DFT results

formula & space group & system & method & remark & result \\
\hline
AlN(0001), with three F for every four top Al atoms & - & surface Al atom (bonded to F and 3 N; 1.7 Å below the adsorbate-free surface's top heavy atom; one of 3 alike) beside intact adsorbed pyridine, coverage 1.00 per nm² & PBEsol ΔSCF on r²SCAN+rVV10 geometries & its lab check passed, but had no case like this; the slab has an unscreened polarization field; the slab's own field lowers the top's lines by roughly 0.55 eV against the substrate's; its calibration, in a metal, may not carry over; a bond of the surface opens & BE(Al 2p3/2) relative to E$_{vac}$ of the surface prior to adsorption (single-line experimental calibration) 79.58 eV \\
tungsten disilicide & #139 & Bi dopant on a W site, element-rich limits at μ$_{i}$ = μ$_{i}$(pure element) or where a vacancy formation energy reaches zero, other compounds neglected & optB86b-vdW on r²SCAN geometries & not checked against measurements; may not be converged with the cell's size & solution energy of Bi under W-rich conditions, relative to bulk Bi 7.43 eV; solution energy of Bi under Si-rich conditions, relative to bulk Bi 6.51 eV \\
polar orthorhombic (Pca21) HfO2 with Y on 6.25% of the cation sites and Nb on 6.25% of the cation sites & - & clamped to the polar phase's (001) plane at 0% biaxial strain, in its own lowest orientation, one quasi-random Hf28Y2Nb2O64 cell & r²SCAN & not checked against measurements & ΔE relative to the polar Pca2_1 film 0.0 meV per formula unit \\
bare Mo(211) & - & recoil ejection of Mo from the surface, kick along the outward normal to the Mo atom, which has 12 Mo-Mo bonds to the surface and lies 1.05 Å below the highest atom, 0.97 nm² cell at 0 K, one trajectory after a recoil of 9.333 eV & r²SCAN molecular dynamics & - & restoring force F acting on the recoiling Mo atom at 13.67 fs 3.09 eV/Å; restoring force F acting on the recoiling Mo atom at 25.2 fs 2.18 eV/Å; restoring force F acting on the recoiling Mo atom at 40.13 fs 1.12 eV/Å; restoring force F acting on the recoiling Mo atom at 53.23 fs 1.61 eV/Å; restoring force F acting on the recoiling Mo atom at 70.12 fs 2.03 eV/Å; restoring force F acting on the recoiling Mo atom at 89.11 fs 1.97 eV/Å \\
α-cristobalite SiO$_{2}$(101) slab bearing 4.9 single silanols (≡Si-OH) per square nanometer of surface & - & band of the bend of CH bonded to two C and Ru (mixed with the C-C stretch of CH bonded to two C and Ru; the 2nd highest in wavenumber of 3 such; 3 modes per cell) at the reacting site before the step O-Ru(EtCp)* + N2H4 → O-Ru(NHNH2)* + EtCpH (earlier: Ru(EtCp)(dmpd) binds at O-H and loses dmpd as Hdmpd; dmpd = 2,4-dimethylpentadienyl), lateral cell size 1.6 nm² & r²SCAN+rVV10 & - & fraction of the band's vibrational character from the assigned motion 50 % \\
bare TiN(100) & - & reaction MgCp2 → Mg(C5H5)* + C5H5* (dissociative adsorption), 1.16 nm² cell & r²SCAN+rVV10 & not checked against measurements; a structure isn't fully relaxed & reaction energy relative to the separated reactants -0.93 eV \\
the reaction dmap* → CH3CHCH2N(CH3)CH3* + O* on Al-terminated Ni2Al3(10-11) & - & dmap: 1-dimethylamino-2-propoxide & RPBE//rev-vdW-DF2 & - & E$_{TS}$ − E$_{IS}$, with the adsorbed reactant as initial state 1.42 eV \\
amorphous In-Zn oxide (In:Zn = 2:1) & - & In atom (bonded to 5 O; 1.95 Å from the defect) at an O vacancy (charge +2; the missing O was bonded to 3 In; nearest metals In at 1.9 Å, In at 2.2 Å, In at 2.5 Å, In at 3.0 Å and In at 3.2 Å) & r²SCAN & such values missed their lab check, which had only other elements; a learned potential made the glass & ¹¹⁵In quadrupole coupling C_Q (eQV_zz/h) 212 MHz; EFG tensor asymmetry 0.20 \\
(001)-oriented polar orthorhombic ZrO$_{2}$ (space group Pca2_1) between short-circuited (110)-oriented molybdenum electrodes & - & 8 cation planes thick, bcc Mo strained to fit the film, abrupt single-domain model, polarization counted from cubic fluorite, with 1 O removed for each outermost cation at its top interface, at the bottom electrode & PBEsol on r²SCAN+rVV10 geometries & the same calculation in r2SCAN+rVV10 missed its lab check; includes any change in the interface's bonding & Δφ$_{Bn}$ on switching P from pointing toward the electrode to pointing away from it -0.09 eV \\
C & Fd-3m & O on C's site, net spin 1 μB at charge +1 and 0 μB at charge 0 & HSE06 & the spin is unsure; may be a broken-symmetry spin state; such values missed their lab check & Franck–Condon relaxation energy in charge state +1 after a vertical transition from charge state 0 0.75 eV; Huang–Rhys factor in charge state +1, starting from the geometry of charge state 0 9.2; ħΩ (charge +1, +1/0 configuration coordinate) 81 meV; Franck–Condon relaxation energy in charge state 0 after a vertical transition from charge state +1 0.91 eV; Huang–Rhys factor in charge state 0, starting from the geometry of charge state +1 12; ħΩ (charge 0, +1/0 configuration coordinate) 78 meV \\
baddeleyite-type hafnium oxide & - & pair made of a W dopant on a Hf site and the Hf vacancy, spin-polarized, total moment 1 μB at charge state +1 and 0 μB at charge state 0, not the lowest-energy structure but a metastable one at charge state 0 & r²SCAN & one charge is never the lowest (negative U); such barriers missed their lab check, and real ones can be far lower & classical electron trapping barrier from configuration-coordinate potential energy curves, defect charge +1 before capture 1.65 eV \\
amorphous In-Ga-Zn oxide (In:Ga:Zn = 1:2:1) & - & Ga atom (bonded to 5 O; 3.70 Å from the defect) at an O vacancy holding one H (charge -1; as H on metal; the missing O was bonded to 1 In and 2 Zn; nearest metals Zn at 1.7 Å, Zn at 1.9 Å, In at 2.3 Å, Ga at 3.3 Å and Ga at 3.7 Å) & HSE06 on r²SCAN geometries & such values missed their lab check; a learned potential made the glass; metals trap two of the electrons, and in HSE06 such forms are almost never as stable as charge +1; the sign means little, as η is near 1 & ⁷¹Ga quadrupolar coupling constant C_Q -15.9 MHz \\
4H-silicon carbide & - & pair made of a Be dopant on a Si site and a Ti dopant on a Si site, hk configuration on Si sites, total magnetic moment 1 μ_B for q = -1 and 0 μ_B for q = -2 & HISS & the carrier changes its orbital on the way; such barriers missed their lab check, and real ones can be far lower & classical electron trapping barrier from configuration-coordinate potential energy curves, defect charge -1 before capture 0.67 eV; ΔE$_{b}$ for e⁻ capture (Marcus), initial charge state -1 0.76 eV; non-radiative hole-capture barrier by Marcus theory, starting from charge state -2 0.12 eV \\
InGaZnO$_{4}$ in a low-density amorphous state at 4.75 g/cm³ & - & O atom (neighbours Zn at 1.82 Å (which has 3 O), In at 2.07 Å (6 O), In at 2.12 Å (5 O)), quenched structure 7, no defects, broadening of 1 eV, energy axis shifted so the ZnO peak matches experiment & r²SCAN with a full core hole & such values missed their lab check; a learned potential made the glass & O K-edge onset energy (σ = 0.25 Mb) 531.10 eV; centre of gravity of the oxygen K-edge X-ray absorption spectrum over 528–548 eV 538.62 eV; oxygen K-edge absorption peak energy (1st of 4 peaks) 533.1 eV; energy of the 2nd of 4 peaks in the O K-edge XANES 536.7 eV; energy of the 3rd of 4 absorption maxima at the oxygen K edge 538.7 eV; O K-edge XAS peak position (4th of 4 peaks) 541.7 eV \\
ordered Mg$_{0.5}$Zn$_{0.5}$O & #26 & Mo dopant on a Mg site, chemically ordered alloy & HSE06 & - & d$_{min}$(Mo–O), q = +4 1.75 angstrom; displacement of Mo from the lattice site in charge state +4 0.06 angstrom; d$_{min}$(Mo–O), q = +3 1.81 angstrom; displacement of Mo from the lattice site in charge state +3 0.13 angstrom; d$_{min}$(Mo–O), q = +2 1.91 angstrom; displacement of Mo from the lattice site in charge state +2 0.27 angstrom \\
non-crystalline In–Ga–Zn oxide with [In]:[Ga]:[Zn] = 1:4:1 & - & Ga atom (bonded to 5 O; 3.92 Å from the defect) at an O vacancy (charge 0; the missing O was bonded to 1 In, 2 Ga and 1 Zn; nearest metals Ga at 1.5 Å, Zn at 1.7 Å, Ga at 2.3 Å, In at 2.3 Å and Ga at 3.5 Å) & r²SCAN & not checked against measurements; a learned potential made the glass; with the core hole its sign may differ & initial-state gallium 1s core-electron binding energy minus its mean value in the film without defects -0.16 eV; initial-state Ga 1s core-level shift (CLS) from the same atom's binding energy in the pristine structure -0.08 eV \\